Computed values

When NiRhO$_3$ (R$\bar{3}$) is calculated with r2SCAN, the crystallographic density D$_x$ is 7.04 g/cm3, the ΔE vs. competing phases is 34 meV per atom, the crystal binding energy relative to isolated atoms is 4.73 eV/atom and the total DOS at the Fermi energy is 0.42 per eV per atom.

When Hf$_2$TeSe$_2$S (P2/m) (temperature: 300, bands: hse06, doping: 20) is calculated with Boltzmann transport at a constant relaxation time (r2SCAN's bands fitted to HSE06's, with spin-orbit coupling), the constant-relaxation-time thermoelectric power for 10²⁰ holes/cm³ at 300 K is 81 uV/K, the hole m*$_{cond}$ at p = 10²⁰ cm⁻³ and 300 K is 0.23 m0, the Fermi surface complexity factor at 300 K for a hole concentration of 10²⁰ cm⁻³ is 4.4, the power factor S²σ at optimal hole doping at 300 K for a relaxation time of 10 fs is 10.7 μW/(cm K²), the doping-optimized p-type power factor along the most favorable axis at 300 K for a 10 fs scattering time is 29.0 μW/(cm K²) and the p-type power factor anisotropy at 300 K (best-axis peak over worst-axis value at the same doping) is 549.8.

When Zr$_4$CN$_3$ (Pm$\bar{3}$m) (spin-orbit: if heavy) is calculated with r2SCAN, the electrical resistivity due to phonon scattering at 300 K in the direction of highest conductivity (r²SCAN plus any spin-orbit coupling correction) is 15.78 uOhm cm, the r2SCAN electrical resistivity anisotropy ratio (max/min, including any SOC correction) is 1.00, the electrical resistivity due to phonon scattering at 77 K in the Ziman approximation, using r2SCAN with any correction for spin-orbit interaction is 1.34 uOhm cm, the r2SCAN phonon-limited temperature coefficient of resistivity α at 300 K with any correction for spin-orbit coupling is 0.442 % per K, the Drude relaxation time at 300 K (r2SCAN, with any spin-orbit correction) is 6.2 fs and the Drude plasma energy at the r2SCAN level, with any correction for the spin-orbit interaction is 7.05 eV.

When CoB (F$\bar{4}$3m) is calculated with r2SCAN+rVV10, the calculated bandgap energy is 0.66 eV. Experiment gives CoB (Pnma) a band gap of 0 eV (a metal, no gap).

When HfZr7O16 (I-4m2) is calculated with r2SCAN, of the electrons alone, at long wavelengths, the birefringence magnitude is 0.128 and the refraction index is 2.242.

We ran r2SCAN on SrSiO3 (P-1) and found that its crystallographic density D$_x$ is 3.84 g/cm3, its ΔE vs. competing phases is 16 meV per atom and its crystal binding energy relative to isolated atoms is 6.25 eV/atom. Experimentally, SrSiO3 (monoclinic, C2/c) has a density of 3.65 g/cm³.

We ran r2SCAN with the coupling to phonons on LiMgAl6 (Fm-3m) (spin-orbit: if heavy) and found that its electronic heat capacity coefficient calculated with r2SCAN, after any correction for spin-orbit interaction is 9.71 mJ/(mol K²).

We ran r2SCAN on Hf$_3$CuSi$_3$As$_3$ (P4/nmm) and found that its calculated bandgap energy is 0.00 eV.